Calculated properties

formula; symmetry; system; method; remark; result
interstitial Ir in a-C:H (36 at.% H); -; E_F − E_VBM = E_g/2; r2SCAN+rVV10 on r2SCAN geometries; "not checked against measurements; the glass is a bond-switching model; charge or spin leaves the guest in some cells"; thermodynamically stable charge state 0.00 e
the reaction Rh(EtCp)(cod)* + H* → Rh(cod)* + EtCpH* on Rh(211); -; EtCpH: 1-ethylcyclopentadiene, cod: 1,5-cyclooctadiene; harmonic transition-state theory on RPBE//rev-vdW-DF2; "an adsorbate's ring lies on the surface, and has nearly left its metal; the saddle is only one stage's, and another may be higher; a lower path, on which other bonds change too, may exist; the barrier may be far too high, as the path may not begin at the reactant's lowest pose; DFT didn't follow the whole path"; "log10 of the site-normalized forward rate constant in s⁻¹ at unit coverages, 200 °C 1.9; log10 of the site-normalized forward rate constant in s⁻¹ at unit coverages, 300 °C 3.8; log10 of the site-normalized forward rate constant in s⁻¹ at unit coverages, 400 °C 5.2"
MoCl₅/monolayer WS₂, freestanding; -; not dissociated, surface concentration 0.72E14 cm-2; r2SCAN+rVV10; the gap nearly closes, so it's sensitive to the cell and method; "net QTAIM charge of the adsorbate -0.08 e; adsorption-induced vacuum level shift 0.07 eV; absolute Hirshfeld spin moment of the adsorbate 1.04 μB"
HF-dosed clean amorphous InGaZnO₄, 3.4 HF/nm²; -; recoil ejection of F from the surface, single trajectory, F bonded to 1 surface In atom and 0.90 Å lower than the highest atom, given 6.529 eV of kinetic energy along the outward normal, 1.16 nm² supercell, T = 0 K; r2SCAN molecular dynamics; "the fragment may still share charge with the slab where its flight was stopped; a learned potential made the glass"; "E_kin,⊥ of the F atom at 62.66 fs 1.60 eV; E_kin,⊥ of the F atom at 76.16 fs 1.42 eV"
a-SiO₂ (4.1 OH/nm²); -; band of the antisymmetric Si-O stretch of OH bonded to Si (one mode per cell) at the reacting site before the step (O)2Hf(NEtMe)2* + H2O → (O)2Hf(NEtMe)(OH)* + HNEtMe (earlier: Hf(NEtMe)4 binds at O-H and loses NEtMe as HNEtMe, then the grafted group loses NEtMe as HNEtMe to another O-H), in-plane cell area of 1.5 nm²; GGA-PBEsol; one small patch, and a learned potential made the glass; ⟨d⟩ of the stretching bonds 1.609 Å
O-vacancy center plus extra H in the near-interface region of the HfO₂/Si(001) structure; -; 6.5 Å into amorphous HfO₂ from interface 1, the upper Si(001) face against HfO₂; r²SCAN; "one site in one model; a metastable level in HSE06; the passivant doesn't stay bonded at the defect; an unsure charge correction; its depth differs with its charge; the same calculation in HSE06 missed its lab check"; thermodynamic charge-state transition energy (+3/+2) from the top of the silicon valence band 0.51 eV
amorphous Ga-Zn oxide (Ga:Zn = 1:5); -; "O atom (neighbours Ga at 1.84 Å (which has 4 O), Zn at 2.03 Å (4 O), Zn at 2.09 Å (4 O), Zn at 2.17 Å (3 O); 2.99 Å from the defect) at an O vacancy holding one H (charge +1; as H on metal; the missing O was bonded to 1 Ga and 2 Zn; nearest metals Zn at 1.7 Å, Zn at 1.8 Å, Ga at 2.9 Å, Zn at 3.0 Å and Zn at 3.5 Å)"; r2SCAN ΔSCF; "not checked against measurements; a learned potential made the glass; without the cell's charged background, about 0.2 eV higher per unit of positive charge"; oxygen 1s core-level binding energy minus its mean value in the film without defects -0.01 eV
monoclinic HfO₂; -; tungsten in an interstitial position (Wᵢ), charge +4, atom: W with 7 O at 1.96 to 2.30 Å and 1 Hf at 2.51 Å, part of the defect; PBEsol ΔSCF on r2SCAN geometries; "such values missed their lab check, which had only other elements; the ground state's spin is unsure"; ΔE_B(W 4f) relative to W_Hf (q = +2) -1.58 eV
β-phase Ga₂O₃ (010) facet with a hydroxyl layer of 5.8 terminally bound and 5.8 bridge-bonded OH per nm²; -; "surface Ga atom (bonded to 5 O, and to O of the adsorbate; 1.8 Å below the adsorbate-free surface's top heavy atom) beside intact adsorbed MeOH, at a coverage of 0.73/nm²"; HSE06 ΔSCF on r2SCAN+rVV10 geometries; "its lab check passed, but had no case like this; its calibration, in a metal, may not carry over"; binding energy E_b of the gallium 2p3/2 level with respect to the vacuum level of the surface without adsorbates (calibrated to one measured line) 1122.75 eV
a 3-atom Bi cluster on Ru(0001), with a full layer of H in fcc hollows; -; lowest form found, unreacted with the surface; GGA-PBEsol; the same calculation in r2SCAN+rVV10 missed its lab check; per-atom atomisation energy of the adsorbed cluster into gas-phase atoms, leaving the clean slab 3.30 eV
β-Si3N4; P63/m; C on N's site next to Mg on Si's site, charge 0, spin 1/2, on the N site with 3 Si at a mean 1.73 Å, about C1 symmetry, nucleus: Si with 4 N at 1.63 to 1.99 Å, 2.9 Å from the atom with the most spin; HSE; the isotropic part lacks core polarization; "²⁹Si HFC A_xx (principal value of smallest magnitude) -26.1 MHz; ²⁹Si hyperfine parameter A_2 (principal values ordered by magnitude) -27.0 MHz; ²⁹Si principal hyperfine coupling constant of largest magnitude -38.7 MHz"
C; Fd-3m; Be on C's site next to N on C's site, in its lowest form at each charge; DD-r2SCAN; -; "defect relaxation volume in charge state +1 at E_F = E_VBM 3.6 Å3; relaxation volume in charge state +1 with the Fermi level at the conduction band minimum 4.4 Å3; slope of defect formation energy vs. (001) biaxial tensile strain, charge state +1, Fermi level at VBM -187 meV/%; rate of change of the formation energy with uniaxial-stress tensile strain along [110], q = +1, Fermi energy at the valence band edge, lowest value over orientations -121 meV/%; upper limit over orientations of the formation energy vs. tensile strain slope, uniaxial stress along [110], charge +1, Fermi energy at the valence band edge -64 meV/%"
zircon-type ZrSiO₄; -; nitrogen atom occupying an oxygen lattice site (NO), charge +2, spin 1/2, about C1 symmetry, nucleus: O with 1 Si at 1.60 Å and 2 Zr at 2.15 to 2.35 Å, 2.5 Å from the atom with the most spin; HSE; a lower, rearranged state exists; site-projected net spin of p character (PAW sphere) 0.040 electrons
Ni segregated at the Σ3 (112)[1-10] symmetric tilt grain boundary in fcc Al; -; Γ = 1/0.78 atoms/nm²; r²SCAN; "only its sign was checked against measurements; may depend on the cell's size"; "Rice-Wang strengthening energy per solute atom (positive = strengthening, negative = embrittling), solute left at its as-cleaved site 1.04 eV; solute-induced change in work of separation, without solute migration to a more stable surface site 0.21 J/m2"
amorphous oxide of In and Zn in the atomic ratio 2:1; -; "O atom (bonded to 3 In and 1 Zn; 3.42 Å from the defect) at interstitial H (charge -1; as a hydroxyl; nearest metals Zn at 2.2 Å, In at 2.3 Å, In at 2.4 Å, In at 2.6 Å and Zn at 2.7 Å)"; r²SCAN; "not checked against measurements; a learned potential made the glass; it may ionize in a larger cell; metals trap two of the electrons, and in HSE06 such forms are almost never as stable as charge +1; includes a lasting rearrangement of the glass; without the cell's charged background, about 0.2 eV higher per unit of positive charge; with the core hole its sign may differ"; "initial-state contribution to the O 1s binding energy shift from the average over O atoms in the defect-free film -0.30 eV; O 1s BE shift (initial state only, same atom, defective minus pristine) 0.07 eV"
α-Al2O3; R-3c; interstitial Ni, net spin 2 μB at charge +2 and 1 μB at charge +1; HSE; such barriers missed their lab check, and real ones can be far lower; "Marcus barrier for conduction-band electron capture by the +2 charge state 0.72 eV; classical hole-capture energy barrier from the crossing of the configuration-coordinate curves, initial charge +1 1.58 eV; activation barrier for capture of a hole at charge +1, Marcus model 1.43 eV"
decomposition of Ni(CH₂CHCH₂)₂* to Ni(CH₂CHCH₂)(CH₂CHCH)* + H* over Al/Ni-terminated NiAl(110) in the presence of coadsorbed CH₃ (6.4 nm⁻²); -; in-plane cell area 0.94 nm²; rev-vdW-DF2; "this method missed its lab check on clean surfaces' barriers; the barrier may be far too high, as the path may not begin at the reactant's lowest pose"; "activation energy from the adsorbed reactant 1.21 eV; E_TS − E(gas-phase reactant) 0.62 eV"
As vacancy with added NH near the interface of Al2O3 on As-terminated In0.5Ga0.5As(001); -; 1.1 Å deep in In₀.₅Ga₀.₅As, interface 1, top As-terminated In₀.₅Ga₀.₅As(001)/Al₂O₃ interface; r²SCAN; "one site in one model; one charge is only metastable; includes a wider rearrangement of the stack; the same calculation in HSE06 missed its lab check"; "(+1/0) charge transition level above the VBM of In₀.₅Ga₀.₅As 1.12 eV; (+1/-1) charge transition level above the VBM of In₀.₅Ga₀.₅As 0.73 eV; (0/-1) charge transition level above the VBM of In₀.₅Ga₀.₅As 0.35 eV"
hexagonal La₂O₃; P-3m1; defect pair of a hafnium atom occupying a lanthanum lattice site and hydrogen in an interstitial position (Hf_{La}–Hᵢ), charge -1, spin 1/2, about Cs symmetry, nucleus: Hf with 5 O at 2.05 to 2.12 Å and 1 H at 2.10 Å, part of the defect, 4.13 Å from the atom with the most spin; HSE; "hardly checked against measurements for such a metal; a lower, rearranged state exists; the cell is far too small for this state; the isotropic part lacks core polarization"; "¹⁷⁷Hf A-tensor eigenvalue of smallest magnitude 11.3 MHz; ¹⁷⁷Hf principal hyperfine coupling constant (middle by magnitude) 11.5 MHz; largest-magnitude principal value of the ¹⁷⁷Hf hyperfine tensor 12.4 MHz"
bare Ge(100), with buckled dimers (p(2×2)); -; "surface Ge atom (bonded to 3 Ge, and to Co of the adsorbate; 0.5 Å below the adsorbate-free surface's top heavy atom) beside intact adsorbed dicobalt hexacarbonyl tert-butylacetylene, coverage 0.78 per nm²"; HSE06 ΔSCF on r2SCAN+rVV10 geometries; "its lab check passed, but had no case like this; partly dissociated, with a bond stretched by over 18%; a 3p hole stands in for the 3d one"; "binding energy E_b of the germanium 3d5/2 level with respect to the vacuum level of the surface without adsorbates (calibrated to one measured line) 33.86 eV; ΔE_B(Ge 3d5/2) relative to the substrate line 0.04 eV"
P_S in free-standing monolayer 2H-MoS₂ under 2% biaxial compressive strain; -; -; rev-vdW-DF2; not checked against measurements; formation energy when neutral (from black P and α-S) 2.05 eV
CCHCHCHCO* → CHCHCHC* + CO* on Ir(100); -; -; rev-vdW-DF2; this method missed its lab check; activation energy from the adsorbed reactant 0.25 eV
AlN; -; defect pair of a zirconium atom occupying an aluminum lattice site and a native nitrogen interstitial (Zr_{Al}–Nᵢ), charge +1, spin 1/2, about C1 symmetry, nucleus: Al with 4 N at 1.86 to 1.91 Å, 2.42 Å from the atom with the most spin; HSE; the isotropic part lacks core polarization; "smallest-magnitude principal component of A(²⁷Al) 31.5 MHz; ²⁷Al principal hyperfine constant A_ii (middle in magnitude) 32.1 MHz; largest-magnitude principal value of the ²⁷Al hyperfine tensor 48.3 MHz"
amorphous oxide of In and Zn in the atomic ratio 1:1; -; "In atom (neighbours O at 2.01, 2.03 and 2.14 Å; nearest metal Zn at 2.88 Å; 2.89 Å from the defect) with the most spin in its sphere at an O vacancy holding one H (charge 0; as H on metal; the missing O was bonded to 1 In and 2 Zn; nearest metals Zn at 1.6 Å, In at 2.1 Å, Zn at 2.3 Å, In at 2.9 Å and Zn at 3.4 Å)"; HSE06 on r2SCAN geometries; "not checked against measurements; a learned potential made the glass; this method's Ga and In couplings were 30 to 70% too small in two measured radicals; the isotropic part lacks core polarization; this form is never the stable one in HSE06"; "isotropic hyperfine interaction with the indium-115 nucleus 2930 MHz; weakest principal hyperfine coupling to the indium-115 nucleus 2828 MHz; second-strongest principal hyperfine coupling to the indium-115 nucleus 2829 MHz; largest-magnitude principal value of the ¹¹⁵In hyperfine tensor 3133 MHz"